Calculated properties

With transition-state theory on rev-vdW-DF2//r2SCAN+rVV10, we obtain for the reaction [C5H7O2]* + MoCp2H2 → H* + [C5H7O2]MoH(C5H5)2 (MoCp2H2 = bis(cyclopentadienyl)dihydridomolybdenum) at a full inhibitor layer of acetylacetone (enol) (bound by Hacac + NH2* → C5H7O2* + NH3; 3.4 per nm²), less one molecule per cell, on amorphous Si₃N₄ surface with 4.3 NH₂ nm⁻² and 4.3 NH nm⁻² (1.16 nm² cell, gas at 10 Pa) (remark: not checked against measurements; a higher saddle may lie on the way; a spectator ligand has slipped on or left its metal; an unconfirmed saddle; its edge-sharing tetrahedra may be unusually reactive; one patch of a glass that a learned potential made; the separated products may be too high; the slab has a lower form; with estimated vibrations) a log10(net TOF / s⁻¹) at 150 °C, without competing reactions of -48.6, a log10(net TOF / s⁻¹) at 250 °C, without competing reactions of -39.7 and a log10(net TOF / s⁻¹) at 350 °C, without competing reactions of -33.5. Calculations on the reaction O-[C3H9Si]* + Hf(NMe2)4 → O-Hf(NMe2)3* + [C3H9Si]NMe2 (Hf(NMe2)4 = tetrakis(dimethylamido)hafnium) at a full inhibitor layer of (diethylamino)trimethylsilane (bound by SiMe3(NEt2) + H* → SiC3H9* + C4H11N; 2.5 per nm²) on a-HfO₂ with a surface OH coverage of 6.7 per nm² (1.19 nm² cell, gas at 10 Pa) with transition-state theory on ωB97M-V//r2SCAN+rVV10 (remark: not checked against measurements; an unconfirmed saddle; one patch of a glass that a learned potential made; other bonds change too; with estimated vibrations) yield a log10(net TOF / s⁻¹) at 150 °C, without competing reactions of -17.5, a log10(net TOF / s⁻¹) at 250 °C, without competing reactions of -15.6 and a log10(net TOF / s⁻¹) at 350 °C, without competing reactions of -14.3. Calculations on the reaction Hf(NMe2)4 → C8H23HfN4* + H* (by C-H scission; Hf(NMe2)4 = tetrakis(dimethylamido)hafnium) at a full inhibitor layer of methanethiol (bound by MeSH → CH3S* + ½ H2; 8.1 per nm²), less one molecule per cell, on W (110), bare (1.48 nm² cell, gas at 10 Pa) with transition-state theory on r2SCAN+rVV10 (remark: not checked against measurements; a product has no bond to the surface, and might desorb; an unconfirmed saddle; the reference layer relaxed to a lower form; with estimated vibrations) yield a log10(net TOF / s⁻¹) at 150 °C, without competing reactions of -27.2, a log10(net TOF / s⁻¹) at 250 °C, without competing reactions of -23.3 and a log10(net TOF / s⁻¹) at 350 °C, without competing reactions of -20.6. With transition-state theory on optB88-vdW//r2SCAN+rVV10, we obtain for the reaction RuCp2 → C10H9Ru* + H* (by C-H scission, on the surface's metal atoms; RuCp2 = bis(cyclopentadienyl)ruthenium) at a full inhibitor layer of ethanol (bound by EtOH → C2H5O* + ½ H2; 6.7 per nm²) on bare TiN(100) (1.78 nm² cell, gas at 10 Pa) (remark: not checked against measurements; from a constrained structure, not a true saddle; the final products' energy is unknown; with estimated vibrations) a log10(net TOF / s⁻¹) at 150 °C, without competing reactions of -32.0, a log10(net TOF / s⁻¹) at 250 °C, without competing reactions of -25.8 and a log10(net TOF / s⁻¹) at 350 °C, without competing reactions of -21.6. With transition-state theory on ωB97M-V//r2SCAN+rVV10, we obtain for the reaction [C4H9O3P]H* + HfCl4 → [C4H9O3P]HfCl3* + HCl at a full inhibitor layer of butylphosphonic acid (bound by BuPO3H2 + OH* → PC4H10O3* + H2O; 5.4 per nm²) on amorphous Al2O3 with 7.2 OH per nm² (1.11 nm² cell, gas at 10 Pa) (remark: not checked against measurements; a product has no bond to the surface, and might desorb; from a constrained structure, not a true saddle; one patch of a glass that a learned potential made; other bonds change too; the reference layer relaxed to a lower form; the slab has a lower form; the top may be a constrained point on the way into the layer; with estimated vibrations) a log10(net TOF / s⁻¹) at 150 °C, without competing reactions of -4.4, a log10(net TOF / s⁻¹) at 250 °C, without competing reactions of -3.6 and a log10(net TOF / s⁻¹) at 350 °C, without competing reactions of -3.0. Calculations on the reaction O-[C4H12NSi]* + HfCpCl3 → O-Hf(C5H5)Cl2* + [C4H12NSi]Cl (HfCpCl3 = trichloro(cyclopentadienyl)hafnium) at a full inhibitor layer of bis(dimethylamino)dimethylsilane (bound by SiMe2(NMe2)2 + H* → SiC4H12N* + C2H7N; 2.1 per nm²) on a-SiO₂ with a surface OH coverage of 4.1 per nm² (1.45 nm² cell, gas at 10 Pa) with transition-state theory on HSE06-D3(BJ)//r2SCAN+rVV10 (remark: not checked against measurements; one patch of a glass that a learned potential made; the slab has a lower form; with estimated vibrations) yield a log10(net TOF / s⁻¹) at 150 °C, without competing reactions of -22.5, a log10(net TOF / s⁻¹) at 250 °C, without competing reactions of -18.7 and a log10(net TOF / s⁻¹) at 350 °C, without competing reactions of -16.1. Calculations on the reaction Hf(MeCp)2Me(OMe) → Hf(MeCp)2(OMe)* + Me* (Hf(MeCp)2Me(OMe) = methoxo(methyl)bis(methylcyclopentadienyl)hafnium) at a full inhibitor layer of butanal (bound by butanal → C4H7O* + ½ H2; 3.8 per nm²) on Ru (0001), bare (1.57 nm² cell, gas at 10 Pa) with transition-state theory on rev-vdW-DF2//r2SCAN+rVV10 (remark: not checked against measurements; a product has no bond to the surface, and might desorb; the product can fall back, so it assumes a further step that takes 1 s; with estimated vibrations) yield a log10(net TOF / s⁻¹) at 150 °C, without competing reactions of -18.2, a log10(net TOF / s⁻¹) at 250 °C, without competing reactions of -18.1 and a log10(net TOF / s⁻¹) at 350 °C, without competing reactions of -18.0. With transition-state theory on r2SCAN+rVV10, we obtain for the reaction Mo(NtBu)2(NMe2)2 → Mo(NtBu)(NMe2)2* + NtBu* (Mo(NtBu)2(NMe2)2 = bis(tert-butylimido)bis(dimethylamido)molybdenum) at a full inhibitor layer of pyridine (bound by pyridine → C5H4N* + ½ H2; 4.6 per nm²) on Mo (110), bare (1.54 nm² cell, gas at 10 Pa) (remark: not checked against measurements; from a constrained structure, not a true saddle; the final products' energy is unknown; the inhibitors move aside, over an unknown barrier; with estimated vibrations) a log10(net TOF / s⁻¹) at 150 °C, without competing reactions of -103.6, a log10(net TOF / s⁻¹) at 250 °C, without competing reactions of -85.0 and a log10(net TOF / s⁻¹) at 350 °C, without competing reactions of -72.4. Calculations on the reaction C2H3O2* + H2 → AcOH + H* at a full inhibitor layer of acetic acid (bound by AcOH + OH* → C2H3O2* + H2O; 5.6 per nm²) on Cu₂O(100) with 5.6 bridging OH per 100 Å² (model for the native oxide on copper) (1.43 nm² cell, gas at 10 Pa) with transition-state theory on r2SCAN+rVV10 (remark: this method missed its lab check on layers' densities and losses; a lower path may exist; the reference surface relaxed to a lower form) yield a log10(net TOF / s⁻¹) at 150 °C, without competing reactions of -6.4, a log10(net TOF / s⁻¹) at 250 °C, without competing reactions of -4.7, a log10(net TOF / s⁻¹) at 350 °C, without competing reactions of -3.6 and a log10(net TOF / s⁻¹) at 450 °C, without competing reactions of -2.8. With transition-state theory on optB88-vdW//r2SCAN+rVV10, we obtain for the reaction [C4H9S]* + Si2Cl6 → Cl* + [C4H9S]Si(SiCl3)Cl2 at a full inhibitor layer of butanethiol (bound by BuSH → C4H9S* + ½ H2; 6.1 per nm²) on Cu (111), bare (1.48 nm² cell, gas at 10 Pa) (remark: not checked against measurements; a surface atom is drawn up, over an unknown barrier; an inhibitor lifts off the surface, over an unknown barrier; from a constrained structure, not a true saddle; the final products' energy is unknown; with estimated vibrations) a log10(net TOF / s⁻¹) at 250 °C, without competing reactions of -21.9, a log10(net TOF / s⁻¹) at 400 °C, without competing reactions of -17.0 and a log10(net TOF / s⁻¹) at 550 °C, without competing reactions of -13.9. Calculations on the reaction O-H* + Ru(tmm)(CO)3 → O-Ru(CO)3(tmm·H)* (Ru(tmm)(CO)3 = tricarbonyl(trimethylenemethane)ruthenium) on OH-terminated a-WO₃ (4.1 OH/nm²) as a model for tungsten native oxide (1.46 nm² cell, gas at 10 Pa) with transition-state theory on rev-vdW-DF2//r2SCAN+rVV10 (remark: this method missed its lab check on sticking probabilities; one patch of a glass that a learned potential made; the product can fall back, so it assumes a further step that takes 1 s) yield a log10(net TOF / s⁻¹) at 150 °C, without competing reactions of -5.1, a log10(net TOF / s⁻¹) at 250 °C, without competing reactions of -6.7, a log10(net TOF / s⁻¹) at 350 °C, without competing reactions of -7.8 and a log10(net TOF / s⁻¹) at 450 °C, without competing reactions of -8.7. Calculations on the reaction Si(nPr)(OMe)3 → C6H15O3Si* + H* (by C-H scission; Si(nPr)(OMe)3 = trimethoxy(propyl)silane) on Pt (111), bare (1.07 nm² cell, gas at 10 Pa) with transition-state theory on r2SCAN+rVV10 (remark: this method missed its lab check on sticking probabilities; assumes that the H is carried off; its electronic state is in doubt; with estimated vibrations) yield a log10(net TOF / s⁻¹) at 150 °C, without competing reactions of 4.3, a log10(net TOF / s⁻¹) at 250 °C, without competing reactions of 4.2, a log10(net TOF / s⁻¹) at 350 °C, without competing reactions of 3.6 and a log10(net TOF / s⁻¹) at 450 °C, without competing reactions of 2.8. With transition-state theory on r2SCAN+rVV10, we obtain for the reaction O-H* + SiMe3(NMe2) → O-SiMe3* + HNMe2 (SiMe3(NMe2) = (dimethylamino)trimethylsilane) on amorphous MoO3 with 4.1 OH per nm² (a model of molybdenum's native oxide) (1.46 nm² cell, gas at 10 Pa) (remark: this method missed its lab check on sticking probabilities; a lower, reacted state exists; an electron probably moves on adsorption; from a constrained structure, not a true saddle; one patch of a glass that a learned potential made; the adsorbed molecule is an ion; with estimated vibrations) a log10(net TOF / s⁻¹) at 150 °C, without competing reactions of 2.9, a log10(net TOF / s⁻¹) at 250 °C, without competing reactions of 1.8, a log10(net TOF / s⁻¹) at 350 °C, without competing reactions of 1.1 and a log10(net TOF / s⁻¹) at 450 °C, without competing reactions of 0.6.